## tantalum diboride [No. 191], Be diffusion by exchange with a vacancy, on Ta's site, paired with a vacancy of Ta
RPBE on r²SCAN geometries results
remark: the same calculation in r2SCAN missed its lab check
extrinsic diffusion activation energy (fixed vacancy concentration): 4.59 eV

## alpha-GeSe [Pnma], interstitial Pd
DD-RSH-CAM results
remark: a lower state may be missing; a further charge may be stable; this method missed its lab check
lowest thermodynamically stable charge state: 0.00 e

## zb-ZnS(110) at one H$_2$S per top-layer Zn, with 1/3 of the H$_2$S dissociated into SH and H, reaction S-H* + WF6 → S-WF5* + HF (first ligand exchange), 1.22 nm² cell
ωB97M-V//r²SCAN+rVV10 results
remark: not checked against measurements; the reference surface relaxed to a lower form
pre-reaction adsorption energy, negative when bound: -0.33 eV
net reaction energy including product desorption, from separated reactants to separated products: 0.07 eV
reaction energy to the adsorbed product state, referenced to the separated reactants, before desorption: -0.26 eV
energy needed to release the adsorbed product into the gas phase: 0.33 eV

## hexagonal gallium nitride, Fe$_{Ga}$–F$_{N}$ complex, charge +1, spin 2, about Cs symmetry
PBEsol on HSE06 geometries results
sum of F atomic spin populations: 0.00 electrons
sum of Fe atomic spin populations: 3.46 electrons
sum of Ga atomic spin populations: 0.08 electrons
sum of N atomic spin populations: 0.47 electrons

## amorphous InGaZnO4 (cooled at 3 K/ps), O atom (bonded to 3 In and 1 Zn; 3.84 Å from the defect) at interstitial H (charge +1; as a hydroxyl; nearest metals Ga at 2.3 Å, Ga at 2.6 Å, In at 2.8 Å, Zn at 2.9 Å and In at 3.0 Å)
r2SCAN meta-GGA results
remark: such values missed their lab check; a learned potential made the glass; includes a lasting rearrangement of the glass; the sign means little, as η is near 1
C_Q (e²qQ/h) of ¹⁷O: -1.82 MHz
asymmetry parameter η of the electric field gradient tensor: 0.94

## alpha-alumina [No. 167], Na$_{Al}$ defect, net spin 3 μB at charge +1 and 2 μB at charge 0
DD-r²SCAN results
remark: the spin is unsure
(+1/0) charge transition level above the VBM: 1.79 eV
(+1/0) charge transition level below the CBM: 8.36 eV

## a single F adatom on Zr(0001)
DFT (PBEsol) results
shortest distance to an Zr atom at the most stable adsorption site: 2.23 Å
height above the topmost atom of the clean surface at the most stable adsorption site: 1.25 Å
magnitude of the adatom's Hirshfeld magnetic moment (spin only) at the lowest-energy site: 0.00 μ_B
hcp−fcc hollow-site energy difference: 0.135 eV

## a shorted capacitor of polar (Pca21) ZrO2 (111) between Ru(0001) electrodes, 6 cation planes thick, hcp Ru strained to fit the film, abrupt single-domain model, polarization counted from cubic fluorite, with 1 O removed for each outermost cation at its top interface
r²SCAN+rVV10 results
remark: not checked against measurements
difference in average electron barrier height of the two interfaces (polarization up minus down): -0.26 eV
areal energy difference ΔE/A (polarised up minus polarised down): 0.27 J/m^2
top-electrode bias that makes the up and down polarization states degenerate, to first order: -0.42 V

## solid Os(C9H12)(C6H10)(CO) (C9H12 has SMILES C1=CC2CC=CC(C1)C2, C6H10 has SMILES C=C(C)C(=C)C), molecular crystal, space group P-1, 2 formula units per primitive cell, hypothetical packing copied from the Ru analogue
rev-vdW-DF2 results
density: 2.093 g cm⁻³
lowest optic mode frequency at the Brillouin-zone centre: 36 1/cm

## bare (110)-oriented GaP substrate, etch step *PH2 + *PH → *P + PH3(g) (PH3 forming from PH2 and a neighbouring PH; once the site has reacted with 3 HF), 1.25 nm² cell
RPBE//r²SCAN+rVV10 results
remark: not checked against measurements; a better way to the gas may need less; the initial surface may have a lower form
overall energy barrier (largest increase from any state to a subsequent one, including desorption): 1.00 eV

## a-In-Zn-O (cation ratio In:Zn = 1:2), O atom (bonded to 3 In and 1 Zn; 2.95 Å from the defect) at an O vacancy (charge 0; the missing O was bonded to 2 In and 2 Zn; nearest metals In at 1.8 Å, Zn at 1.8 Å, Zn at 2.5 Å, In at 2.7 Å and Zn at 3.1 Å)
HSE06 on r²SCAN geometries results
remark: such values missed their lab check; a learned potential made the glass
C_Q (e²qQ/h) of ¹⁷O: -1.80 MHz

## substitutional N on an O site near the amorphous Al$_2$O$_3$/amorphous InGa$_3$Zn$_2$O$_8$ interface, 0.2 Å into the amorphous InGa3Zn2O8 from interface 1
TASK results
remark: one site in one model; a nearby site is lower; a lower state of another sort isn't counted; includes a wider rearrangement of the stack; the same calculation in HSE06 missed its lab check
+3/+2 trap level above the valence band edge of amorphous InGa$_3$Zn$_2$O$_8$: 1.37 eV

## the reaction Sc(Me-amd)Cp2* → ScCp2* + Me-amd* on Al/Sc-terminated Al3Sc(111) precovered with 6.9 CH3 per nm², 2.03 nm² cell, Me-amd: N,N'-dimethylacetamidinate
rev-vdW-DF2 results
remark: this method missed its lab check on clean surfaces' barriers; the layer rearranges into a higher form than its reference, and a lower one may exist; DFT didn't follow the whole path
activation barrier relative to the adsorbed reactant: 2.74 eV
transition-state energy relative to the gas-phase reactant: 2.05 eV

## H_i defect in amorphous In-W oxide, cation ratio In:W = 14:1, 156-atom sample no. 2, Fermi level at the conduction band minimum, against ½H2
DD-PBE0 results
remark: a learned potential made the glass; not checked against measurements
ΔE$_f$ of the most stable configuration among the sites, q = +1: -0.85 eV
minimum formation energy across sites in the -1 charge state, excluding non-hydride configurations at -1: 0.35 eV

## Si2N2O [Cmc21], Sc on Si's site, in its lowest form at each charge
DD-r²SCAN results
remark: not checked against measurements
defect relaxation volume in charge state +1 at E$_F$ = E$_{VBM}$: 9.4 Å^3
ΔV$_{rel}$ (q = +1, E$_F$ = E$_C$): 19.5 Å^3

## (0001) surface of AlN with three fluorine atoms for every four outermost aluminum atoms, surface Al atom (bonded to 3 N, and to O of the adsorbate; 1.9 Å below the adsorbate-free surface's top heavy atom; one of 2 alike) beside intact adsorbed acetic acid, coverage 1.00 per nm²
HSE06 ΔSCF on r²SCAN+rVV10 geometries results
remark: its lab check passed, but had no case like this; the slab has an unscreened polarization field; the slab's own field lowers the top's lines by roughly 0.55 eV against the substrate's; a bond of the surface opens
Al 2p3/2 binding energy shift relative to the substrate peak: 0.45 eV

## a-In-Ga-O (cation ratio In:Ga = 2:1), In atom (bonded to 5 O and 1 H; to 6 O without the defect; 2.07 Å from the defect) at an O vacancy holding one H (charge -1; as H on metal; the missing O was bonded to 4 In; nearest metals In at 2.1 Å, In at 2.2 Å, In at 2.3 Å, In at 2.4 Å and Ga at 2.7 Å)
r2SCAN meta-GGA results
remark: not checked against measurements; a learned potential made the glass; it may ionize in a larger cell; metals trap two of the electrons, and in HSE06 such forms are almost never as stable as charge +1; without the cell's charged background, about 0.2 eV higher per unit of positive charge; with the core hole its sign may differ
initial-state In 1s core-level binding energy shift relative to the In average in the defect-free film: 0.22 eV
change in the atom's initial-state In 1s binding energy on introducing the defect: 0.08 eV

## Si$_{22}$C$_{22}$O$_{33}$H$_{66}$ model of organosilicate glass (SiCOH) with a methyl-to-silicon ratio of 1, reaction Si-O + H2S → Si-SH + H-O of one molecule with one Si-O bond, mean over 3 typical bonds
rev-vdW-DF2 on r²SCAN+rVV10 geometries results
remark: barely checked against measurements; the glass is a bond-switching model; probably about 0.2 eV too low, to judge by coupled cluster on molecules; at some sites a higher saddle may lie on the way
transition-state energy relative to the gas-phase molecule and pristine glass: 1.69 eV
barrier to reaction from the molecule's energetically most favourable state beside the bond: 1.96 eV

## monoclinic zirconia [No. 14], Ga$_{Zr}$–Ga$_{Zr}$ complex, charge -2, atom: Ga with 6 O at 1.94 to 2.32 Å, part of the defect
HSE06 ΔSCF on r²SCAN geometries results
remark: such values missed their lab check, which had only other elements
Ga 2p core-level shift with respect to Ga_Zr in the -1 charge state: -0.32 eV

## zinc-blende SiGe [No. 216], Mn$_{i}$ defect, an ordered alloy, charge +2, spin 5/2, about Td symmetry, nucleus: Mn with 4 Si at 2.51 to 2.52 Å and 6 Ge at 2.83 Å, part of the defect and with the most spin
PBEsol on HSE06 geometries results
spin-up minus spin-down electron count in the atom's Voronoi cell: 3.436 electrons

## hydrogenated amorphous silicon-carbon alloy (a-SiC:H) with 42 at.% H (model composition Si$_{40}$C$_{44}$H$_{60}$), reaction Si-C + H2S → Si-SH + H-C of one molecule with one Si-C bond, at one 1.9 Å bond picked for a low transition state, with the attacked Si bonded to 4 C, and the leaving C to 4 Si at angles of 84°, 104° and 136° to the bond
r²SCAN+rVV10 results
remark: barely checked against measurements; the glass is a bond-switching model; probably about 0.2 eV too low, to judge by coupled cluster on molecules
transition-state energy relative to the gas-phase molecule and pristine glass: 1.37 eV
barrier to reaction from the molecule's energetically most favourable state beside the bond: 1.34 eV

## SiHCl$_2$ adsorbed on (112)-oriented, Si-terminated tetragonal MoSi$_2$ after prior adsorption of 14.5 F atoms/nm², 1.24 nm² cell
rev-vdW-DF2 results
remark: the surface itself rearranges; the layer rearranges into a higher form than its reference, and a lower one may exist; an adsorbed state may be short-lived; the layer has a lower arrangement that the search missed; may include a further rebuilding of the surface
shortest bond from adsorbate Si to surface Si: 2.42 Å
Cl–Si bond distance in the adsorbate: 2.05 Å
Si–H bond distance in the adsorbate: 1.49 Å

## F-adsorbed Rh(111) (θ = 5.4 F/nm², initially adsorbate-free surface), removal of one surface atom as RhF3(g), 0.75 nm² cell
rev-vdW-DF2//r²SCAN+rVV10 results
remark: not checked against measurements; an upper bound; its electronic state is in doubt; r2SCAN+rVV10's magnetism here may be an artefact
lowest-energy removal cost among the sites examined, any ligands taken off the surface: 5.28 eV

## CH$_3$C(CH)O adspecies on the Al termination of NiAl(100)
rev-vdW-DF2 results
d(C_ads–Al_surf), shortest: 2.05 Å
d(O_ads–Al_surf), shortest: 1.83 Å
longest C-H bond length in the adsorbate: 1.10 Å
maximum C-C bond length within the adsorbate: 1.50 Å
C–O bond distance in the adsorbate: 1.31 Å

## the reaction Ni(CH3N(CH2)CH2CH(CH3)O)(dmap)* → Ni(dmap)* + CH3N(CH2)CH2CH(CH3)O* on Ni(111), dmap: 1-dimethylamino-2-propoxide
harmonic transition-state theory on optB88-vdW//rev-vdW-DF2 results
remark: the same calculation in rev-vdW-DF2 missed its lab check on barriers; the barrier may be too low, as DFT didn't follow the whole path
log10 of the forward rate coefficient in s⁻¹ at 200 °C: 5.1
log10 of the forward rate coefficient in s⁻¹ at 300 °C: 6.5
log10 of the forward rate coefficient in s⁻¹ at 400 °C: 7.4
base-10 logarithm of the per-site reverse rate constant in s⁻¹ at 300 °C and unit coverages: 6.0

## wurtzite-type AlN with calcium substituted on 16.7% and zirconium on 16.7% of the cation sites, (0001) film at -2% biaxial strain, one quasi-random Al32Ca8Zr8N48 cell
r²SCAN+rVV10 results
remark: the same calculation in HSE06 missed its lab check
calculated band gap E$_g$ (counting any defect levels): 1.95 eV

## a-In-Zn-O (cation ratio In:Zn = 1:5), O atom (neighbours Zn at 1.88 Å (which has 3 O), Zn at 1.90 Å (4 O), Zn at 1.92 Å (4 O); 3.35 Å from the defect) at an O vacancy (charge 0; the missing O was bonded to 4 Zn; nearest metals Zn at 1.6 Å, Zn at 1.7 Å, Zn at 1.8 Å, Zn at 2.0 Å and Zn at 3.4 Å)
LAK on r²SCAN geometries results
remark: such values missed their lab check; a learned potential made the glass
C_Q (e²qQ/h) of ¹⁷O: 3.85 MHz
asymmetry parameter η of the electric field gradient tensor: 0.22

## fluorinated m-HfO$_2$(-111) (18.3 F/nm²), one impact of a neutral 5 eV F atom, incident along the normal, aimed at a point 0.1 Å from the highest Hf atom, on a line that passes 0.54 Å from F 1.8 Å above the top and 0.10 Å from Hf at the top, slab at 0 K
r²SCAN+rVV10 on r²SCAN geometries results
remark: not checked against measurements; one trajectory, not a mean
lasting energy change of the relaxed slab holding the F and whatever left it, at rest, relative to the untouched slab and the free projectile: -1.04 eV

## C [Fd-3m], Mg on C's site, net spin 3 μB at charge +1 and 2 μB at charge 0
DD-r²SCAN results
remark: such values missed their lab check
full width at half maximum of the emission band at 0 K for electron capture at charge +1: 0.28 eV
full width at half maximum of the emission band at 0 K for hole capture at charge 0: 0.26 eV

## amorphous In-Zn oxide (In:Zn = 1:3), O atom (bonded to 1 In and 3 Zn at 1.96 to 2.22 Å), defect-free, quenched sample 5
HSE06 on r²SCAN geometries results
remark: such values missed their lab check; a learned potential made the glass; the sign means little, as η is near 1
C_Q (e²qQ/h) of ¹⁷O: -1.93 MHz

## V_O + N near the interface of o-Hf$_{0.5}$Zr$_{0.5}$O$_2$(100) on amorphous Al$_2$O$_3$, 0.7 Å into the amorphous Al2O3 from interface 1
TASK results
remark: one site in one model; a metastable level in HSE06; the same calculation in HSE06 missed its lab check
CTL (0/-1) relative to the o-Hf$_{0.5}$Zr$_{0.5}$O$_2$ VBM: 1.72 eV

## 4H-silicon carbide, Be$_{Si}$ defect, 4H polytype, charge -2, on the Si site with 4 C at 1.89 to 1.90 Å, atom: C with 3 Si at 1.83 to 1.84 Å and 1 Be at 1.90 Å, 1.9 Å from the defect
HSE06 ΔSCF on r²SCAN geometries results
remark: such values missed their lab check
C 1s core-level shift relative to the same site in the perfect crystal: -1.76 eV
C 1s BE shift referenced to the mean over C sites in the pristine host: -1.74 eV